Simulation summary

NiAs-type scandium monotelluride, Nb_Sc defect, on 1 of 24 sublattice sites by r2SCAN -> density of states N(E) averaged over approximately EF ± 0.4 eV 0.755 states/eV per atom
PtSiSb [Pbca], neutral Pt_Sb defect, 24-atom host supercell, chemical potentials taken from the elemental phases by PET-MAD-S 1.6 (machine-learned potential) -> E_f 0.99 eV
tetragonal hafnium oxide, Co_Hf defect, 12.5% Co doping by PBEsol -> total magnetization of the cell 5 Bohr magnetons, largest atomic spin magnetic moment 3.036 Bohr magnetons
(110)-oriented Ir2AuZn3 surface [P4/mmm], 4.4-Å-thick slab by r2SCAN+SOC (remark: doubtful: it includes the strain energy of another functional's geometry) -> specific surface energy 1.55 J m-2
IrPtGe4, (110) slab, approximately 8 Å thick, with Co on the outermost Ir sites by r2SCAN -> computed VBM–CBM gap 0.00 eV
Mn2ZnGa [P4/mmm], In_Ga defect, on 1 of 8 sublattice sites by r2SCAN -> a 3.962 Å, length of lattice vector c 3.651 Å, ⟨dNN⟩ (dopant site, 12-fold coordination) 2.781 Å, change in cell volume per atom 4.763 %
CaSc2In9 [P4/mmm], neutral Sc_i defect, 24-atom simulation cell by r2SCAN -> largest displacement of a host atom 0.825 Å
MgRhIn2 [Cmcm] by r2SCAN -> a 3.891 Å, lattice constant b 9.826 Å, length of lattice vector c 8.378 Å